Formula; Space group; Method; Conduction-band effective mass [m0]
Cs3Fe2Br9; P63/mmc; r2SCAN+U+rVV10; 8.80
CaYMo2O8; I-4; r2SCAN+U; 5.70
C14H18BrClN2; P-1; r2SCAN+rVV10; 16.00
berthierite (FeSb2S4); -; r2SCAN meta-GGA; 1.70
BaZnOTe; P3m1; r2SCAN+rVV10; 0.22
Rb2MgHf2O6; R-3; r2SCAN meta-GGA; 0.57
LiIO3; Pna21; r2SCAN meta-GGA; 1.40
Na2LiCdCl5; Cmc21; r2SCAN meta-GGA; 0.46
Hg3SeS2; Cc; HSE06 + spin-orbit coupling; 0.03
Sr3Sb2Te2S4; R-3m; r2SCAN+rVV10; 0.26
CsYSnTe3; P21/m; r2SCAN+rVV10; 0.38
Eu3(SeO3)2Cl2; C2; r2SCAN meta-GGA; 1.60